{"formula": "Ca₂Pt₄Zn₃Sn", "sg": "P4̄m2, no. 115", "case": "neutral Zn vacancy (V_Zn) (8-fold site), 30-atom simulation cell, with respect to the elemental phases", "xc": "DFT (PBEsol)", "formation energy [eV]": 1.22}
{"formula": "TiPtS4", "sg": "P-3m1", "case": "neutral S-on-Pt antisite, 36-atom cell, from the pure elements", "xc": "HSE06+D3(BJ)", "remark": "doubtful: it includes the strain energy of another functional's geometry", "formation energy [eV]": 2.98}
{"formula": "SnGe₁₅", "sg": "Amm2, no. 38", "case": "neutral Ge vacancy (V_Ge) (site 4 of 11), 32-atom host supercell, Sn-rich regime", "xc": "PET-OMat-S (machine-learned potential)", "formation energy [eV]": 2.33}
{"formula": "WMo₃S₂Te₆", "sg": "Imm2, no. 44", "case": "neutral W self-interstitial (Wᵢ), 24-atom simulation cell, with respect to the elemental phases", "xc": "rVV10", "remark": "doubtful: the cells may differ in a second way, such as a distortion that only some of them made, so their differences needn't come from the stated change", "formation energy [eV]": 4.03}